Simulation summary

formula  space group  method  fully spin-polarised energy range at the top of the valence band [eV]  width of the fully spin-polarized energy window above the CBM [eV]
Cs<sub>2</sub>NaCrO<sub>4</sub>  P2<sub>1</sub>, #4  r2SCAN+U  2.40  0.82
LuUF<sub>6</sub>  Fm-3m, #225  r2SCAN+U  4.88  0.13